First-principles data

calcium chloride (CaCl2), freestanding sheet, 2L, θ = 0°, Cl aligned over a deeper Cl atom; PBEsol+D3(BJ); binding energy of the two layers: 0.250 J/m²
CdI2, sheet, two layers, parallel, I over a deeper I; LDA; binding energy of the two layers: 0.156 J/m²